Simulation summary

Formula	Space group	System	Functional	Remark	Enthalpy of formation [eV atom⁻¹]	experiment
CdO6Sn5	Cm, #8	-	LDA	-	-1.53	-
NaLi2F3	Immm	-	GGA-PBE	-	-2.82	-
AlBGd3	Pm-3m, #221	-	PET-OMat-S (machine-learned potential)	-	-0.13	-
CrS4W	P-6m2, #187	-	GGA-PBE	doubtful: it includes the strain energy of another functional's geometry	-0.76	-
rock-salt LiCl	Fm-3m	-	WC	-	-1.88	formation enthalpy = -408.6 kJ/mol (298 K)
L10 IrMn	P4/mmm, #123	-	GGA-PBE	-	-0.25	-
LiNaNbO6Ta	R3, #146	-	LDA	-	-2.90	-
GeSi5Sn2	P-42m, #111	-	SevenNet-0 (machine-learned potential)	-	0.10	-
Ga4P3Sb	Amm2, #38	-	PBE+D3	doubtful: it includes the strain energy of another functional's geometry	-0.30	-
TaSi2C3	P3m1	-	GGA-PBEsol	-	-0.08	-
BrCl2K3	P-3m1, #164	-	optB88-vdW	-	-2.15	-
Mn3Al	I4/mmm	-	r²SCAN	doubtful: it includes the strain energy of another functional's geometry	-0.15	-
CO8Si2Sn	P3m1, #156	-	revPBE+D3(BJ)	doubtful: it includes the strain energy of another functional's geometry	-1.71	-
PSn	P-6m2, #187	-	PET-OMAD-S (machine-learned potential)	-	0.10	-
GaN3ScY	C2/c, #15	-	GGA-PBE	-	-1.07	-
A15 Nb3Sb	-	-	SevenNet-l3i5 (machine-learned potential)	-	-0.27	-
Ag2TlSe2	I4/mmm	-	GGA-PBEsol	-	-0.11	-
Mg5Se6Te2Zn3	P1, #1	ordering with P1 symmetry, 54% of pairs unlike	PET-MAD-S 1.6+D3(BJ) (machine-learned potential)	-	-1.11	-
Ba3ZrTi2O9	Cmmm	-	r²SCAN	doubtful: it includes the strain energy of another functional's geometry	-3.43	-
PtZr	Pm-3m, #221	-	GGA-PBEsol	-	-0.91	PtZr (Cmcm): formation enthalpy = -190 kJ/mol, or -0.99 eV/atom
GaSe	-	freestanding sheet	r²SCAN	-	-0.69	-
Nb2Re2S3Se5	P3m1, #156	-	optB86b-vdW	doubtful: it includes the strain energy of another functional's geometry	-0.58	-
Br2CuLi	Pmn21, #31	-	GGA-PBE	doubtful: it includes the strain energy of another functional's geometry	-0.97	-
VPtSi	F-43m	-	PET-OMat-S (machine-learned potential)	-	-0.46	-
O6Sn5Zn	P4mm, #99	-	r2SCAN+D3(BJ)	-	-1.38	-
InLiO4Sn	Pmc21, #26	-	GGA-PBE	-	-1.70	-
Mg4SeTe3	P-43m, #215	-	LDA	-	-0.93	-
GaInN2	P3m1, #156	-	GGA-PBE	-	-0.12	-
GeSe2Sn	Pmn21, #31	-	MACE-MPA-0 (machine-learned potential)	doubtful: it includes the strain energy of another functional's geometry	-0.33	-
CrF7Li2Mn	Imma, #74	-	PBE+U	-	-3.01	-
Ag4Cu3In3	Amm2, #38	-	PET-OMat-S (machine-learned potential)	-	0.10	-
MoS2Se2Ta	-	freestanding sheet	r2SCAN+rVV10	doubtful: it includes the strain energy of another functional's geometry	-0.92	-